First-principles data

When Sc2RuZn2 (I4/mmm) is calculated with r2SCAN+SOC (remark: doubtful), the density of states within about 0.2 eV of the Fermi energy is 0.278 states/eV per atom.

We ran r2SCAN on Ru substituting for Nb in rock-salt NbC (Fm-3m) (1 in 16) and found that its ΔE_sub is 3.48 eV.

We ran r2SCAN on triclinic Ga2AlAsSb2 (P1) and found that its volume per atom is 26.9 Å^3/atom.

When the (110) surface of BeCN2 (I-42d) (13.6 Å film) is calculated with r2SCAN+D4, the theoretical Eg is 4.80 eV.